First-principles data

Mo((CH₃)₃CN)2(N(CH₃)₂)2* dissociating to Mo((CH₃)₃CN)2(CH₃NCH₂)(N(CH₃)₂)* + H* on Mo(110) with θ(Si) = 14.3 nm⁻², in-plane cell area 1.75 nm² by harmonic transition-state theory on rev-vdW-DF2 (remark: this method missed its lab check on clean surfaces' barriers; the surface itself rearranges; an adsorbed state may be short-lived) → log10(k_rev/s⁻¹) at 300 °C, per site at unit coverages -2.3
freestanding (001)-oriented tetragonal Hf₀.₅Zr₀.₅O₂ (P42/nmc) thin film with a thickness of 6 cation layers, orientation given in the axes of a 3.6 × 3.6 × 5.2 Å cell, Hf planes alternating with Zr planes, 2 NH₃ per surface, in-plane cell area 26 Å² by PBEsol on r²SCAN+rVV10 geometries (remark: not checked against measurements; the bare film is only metastable; it may have no barrier to the lower form; only metastable) → adsorption energy per NH₃ relative to the bare film (negative if favorable) -0.769 eV
reaction Si2H6* → 2 SiH3* on Ni-terminated δ-Ni2Si(100) (axes b < a < c) precovered with 5.7 Cl per nm², in-plane cell area 1.05 nm² by optB88-vdW//rev-vdW-DF2 (remark: the same calculation in rev-vdW-DF2 missed its lab check on clean surfaces' barriers; the layer rearranges into a higher form than its reference, and a lower one may exist; it may split as it lands; a lower path, on which other bonds change too, may exist) → activation energy from the adsorbed reactant 1.18 eV
gaseous CF3CHFCF3, name: 1,1,1,2,3,3,3-heptafluoropropane by binary-encounter-Bethe (BEB) theory on G0W0 levels//ωB97X-D3(BJ) (remark: not checked against measurements) → Maxwellian-averaged ionization rate coefficient at an electron temperature of 2 eV 2.1e-17 m³/s, Maxwellian-averaged ionization rate coefficient at an electron temperature of 3 eV 4e-16 m³/s, Maxwellian-averaged ionization rate coefficient at an electron temperature of 5 eV 5.2e-15 m³/s, Maxwellian-averaged ionization rate coefficient at an electron temperature of 10 eV 4.6e-14 m³/s
hafnium(IV) oxide in Pca2₁, Hf-site Zr next to Hf-site Y, charge +1, spin 1, about C1 symmetry, nucleus: Y with 7 O at 2.14 to 2.42 Å, part of the defect, 4.63 Å from the atom with the most spin by DFT-HSE06 (remark: the electron may be partly the host's own) → net spin within the atom's Voronoi cell 0.003 electrons, PAW-sphere p spin population of the atom 0.007 electrons, f component of the site's PAW-sphere spin magnetisation 0.002 electrons
zinc-blende GaAs in F-43m, interstitial Mo, net spin 2 μB at charge +2 and 1 μB at charge +1 by DFT-r2SCAN (remark: such barriers missed their lab check, and real ones can be far lower) → Eb (Marcus), electron capture, q = +2 0.67 eV, Marcus barrier height for hole trapping at the defect with charge +1 0.00 eV
Si₅₂N₅₆H₁₆ model of Si-rich a-SiN:H with 13% hydrogen content, reaction Si-Si + HCl → Si-Cl + H-Si of one molecule with one Si-Si bond, one typical scissile bond of 2.41 Å, first coordination shell of the attacked Si: 1 H, 2 N, 1 Si, of the leaving Si: 3 N, 1 Si at 107°, 110° and 111° from the bond by PBE0-D3(BJ) on r²SCAN+rVV10 geometries (remark: barely checked against measurements; the glass is a bond-switching model; other bonds change too; probably about 0.2 eV too low, to judge by coupled cluster on molecules) → transition-state energy relative to the gas-phase molecule and pristine glass 2.18 eV, barrier height from the molecule's lowest-energy configuration adjacent to the bond 0.78 eV
orthorhombic YF3 in Pnma, H on F's site, on the 8d site with 3 Y + 8 F neighbours at a mean 2.55 Å by DFT-r2SCAN → nearest-neighbour distance dNN of H (neighbour: Y), charge -3 2.05 Å, distance of the H atom from the lattice site, charge -3 0.93 Å, nearest-neighbour distance dNN of H (neighbour: Y), charge -4 2.04 Å, distance of the H atom from the lattice site, charge -4 0.95 Å